Calculations on Sc2C [P-3m1] (biaxially strained by -2.25% in the (0001) plane, cell otherwise fixed) with rVV10 yield a DOS near E_F (about ±0.2 eV) of 0.822 states/eV per atom, an avg. Fermi velocity v_F of 2.019 10⁵ m/s, an E_strain of 14.53 meV per atom and an average in-plane stress (σ_xx + σ_yy)/2 (tensile > 0) of -6.024 GPa.
Calculations on Ta4Mo3 [C2/m] (-1% (001) biaxial strain) with PBEsol yield a DOS near E_F (about ±0.2 eV) of 0.682 states/eV per atom, an E_strain of 4.292 meV per atom and an average in-plane stress (σ_xx + σ_yy)/2 (tensile > 0) of -3.932 GPa.